{"compound": "Cs2LiGaF6", "space_group": "#164", "method": "DFT (r2SCAN)", "maximum phonon frequency [cm⁻¹]": 575, "highest Γ-point LO phonon wavenumber [cm⁻¹]": 573, "mean phonon frequency [cm⁻¹]": 238, "Debye temp. (from avg. phonon frequency) [K]": 456, "widest phononic band gap [cm⁻¹]": 44, "E_ZPE [meV per atom]": 44.2}
{"compound": "zinc polonide", "space_group": "#216", "system": "mobile holes (h⁺)", "method": "HSE06 with spin–orbit coupling", "thermopower at 900 K for a doping level of 1e+18 cm⁻³ [μV/K]": -51, "thermopower at 900 K for a doping level of 1e+19 cm⁻³ [μV/K]": 36, "thermopower at 900 K for a doping level of 1e+20 cm⁻³ [μV/K]": 164}
{"compound": "K5Pr4Si4O16F", "space_group": "I-4", "system": "at 300 K", "method": "DFT (r2SCAN)", "upper cut-off frequency enclosing 50% of the integrated spectral thermal conductivity κ(ω) for 100 nm grains [cm⁻¹]": 58, "upper cut-off frequency enclosing 90% of the integrated spectral thermal conductivity κ(ω) for 100 nm grains [cm⁻¹]": 166}
{"compound": "LuBiO4", "space_group": "#15", "method": "DFT (r2SCAN)", "highest polar LO phonon frequency [cm⁻¹]": 639}
{"compound": "SmPtP", "space_group": "#187", "method": "DFT (r2SCAN)", "rms electron speed at EF [×10⁶ m/s]": 0.51, "ω_log [meV]": 13, "coupling-weighted RMS phonon energy [meV]": 18, "Eliashberg function moment 2∫ω α²F(ω) dω [meV²]": 150, "energy below which phonons contribute 50% of the EPC constant λ [meV]": 12, "ħω_max [meV]": 44}
{"compound": "ZnScAlS4", "space_group": "#74", "method": "DFT (r2SCAN)", "Zn-projected mean phonon frequency [cm⁻¹]": 141, "Sc-projected mean phonon frequency [cm⁻¹]": 222, "Al-projected mean phonon frequency [cm⁻¹]": 256, "S-projected mean phonon frequency [cm⁻¹]": 259}
{"compound": "Ba2SrGa2As4", "space_group": "#12", "method": "HSE06 with spin–orbit coupling", "intrinsic conductivity normalised by the relaxation time τ at 300 K [×10¹⁸ per Ω m s]": 0.00059, "intrinsic conductivity normalised by the relaxation time τ at 600 K [×10¹⁸ per Ω m s]": 0.12, "intrinsic conductivity normalised by the relaxation time τ at 900 K [×10¹⁸ per Ω m s]": 0.90}
{"compound": "chalcopyrite MgSnAs2", "system": "at a temperature of 600 K", "method": "r2SCAN+rVV10", "median mean free path (MFP) of heat-conducting phonons [nm]": 130, "median vg (heat carriers) [km s⁻¹]": 2.2, "median lifetime of heat-carrying phonons [ps]": 47}
{"compound": "Zn3Te2Se", "space_group": "#9", "method": "r2SCAN and r2SCAN+rVV10", "ε(0)": 10.1}
{"compound": "BaMg6Ag4", "space_group": "#187", "method": "DFT (r2SCAN)", "plasma frequency along the a axis [eV]": 3.9, "c-axis plasma frequency [eV]": 5.7}
{"compound": "ordered Ga0.5Al0.5Sb", "space_group": "#160", "method": "HSE06 with spin–orbit coupling", "S (undoped, τ ∝ 1/DOS, 600 K) [μV/K]": -670, "S (undoped, τ ∝ 1/DOS, 900 K) [μV/K]": -439}
{"compound": "chalcopyrite cadmium germanium phosphide", "space_group": "#122", "system": "at a temperature of 600 K", "method": "DFT (r2SCAN)", "third- to second-order force ratio F3/F2 in percent at classical thermal displacements": 24, "four-phonon share of heat-carrying phonon scattering in per cent": 21, "coherences' conductivity κC as a percentage of total lattice thermal conductivity": 2}
{"compound": "SrCaCrNbO6", "space_group": "#7", "method": "r2SCAN+U", "energy above the convex hull [meV per atom]": 13, "ρ [g/cm3]": 5.15}
{"compound": "Li2CoSnS4", "space_group": "#7", "system": "at a temperature of 300 K", "method": "DFT (r2SCAN)", "a-axis lattice thermal conductivity [W/m-K]": 9.2, "lattice thermal conductivity along the b axis [W/m-K]": 8.2, "κL along c [W/m-K]": 8.1}
{"compound": "KBaFeO3", "space_group": "#64", "system": "at a temperature of 300 K", "method": "r2SCAN+U", "median mean free path (MFP) of heat-conducting phonons [nm]": 3.5, "median vg (heat carriers) [km s⁻¹]": 2.2, "median lifetime of heat-carrying phonons [ps]": 1.6}
{"compound": "(VO)2F4·3H2O", "space_group": "C2/c", "method": "r2SCAN+U+rVV10", "phonon free energy at 50 K [meV per atom]": 154, "phonon free energy at 100 K [meV per atom]": 153, "phonon free energy at 200 K [meV per atom]": 146, "phonon free energy at 298 K [meV per atom]": 133, "phonon free energy at 600 K [meV per atom]": 66, "phonon free energy at 1000 K [meV per atom]": -69}